Simulation summary

We ran optB88-vdW//rev-vdW-DF2 on N2H4* dissociation to 2 NH2* on the Ru(0001) surface covered with 2.9 PF3 per nm² (A = 1.02 nm²) (remark: the same calculation in rev-vdW-DF2 missed its lab check on clean surfaces' barriers; any barrier to entering the layer is left out) and found that its energy of the transition state relative to the gas-phase reactant is -1.62 eV. When the reaction Mo(CH2CHCH2)Cp(CO)2* → MoCp(CO)2* + CH2CHCH2* on Mo(110) precovered with 9.1 CO per nm² (A = 1.75 nm²) is calculated with rev-vdW-DF2 (remark: this method missed its lab check on clean surfaces' barriers; the barrier may be far too high, as the path may not begin at the reactant's lowest pose; any barrier to entering the layer is left out), the energy of the transition state relative to the gas-phase reactant is -1.85 eV.